First-principles data

formula & space group & case & functional & mean density of states in a window of roughly ±0.4 eV centred on EF [states/eV per atom] \\
\hline
Y4Zn3Al & R-3m, rhombohedral & Mg on the Zn site (Mg_{Zn}) (site 2 of 2), 16.7% Mg & r2SCAN & 0.688 \\
CaSc2Zn9 & C2/m & neutral Zn vacancy (site 1 of 4), 36-atom cell & LDA & 0.635 \\
Nb4O5 & P42/nmc, tetragonal & Lu on the Nb site (Lu_{Nb}), 1 in 16 & rev-vdW-DF2 & 0.319 \\
TaMo3Ge4Si4 & Pm & neutral Si vacancy (next to 2 Ge, 2 Mo, 2 Si and 2 Ta), 24-atom cell & TM & 0.408 \\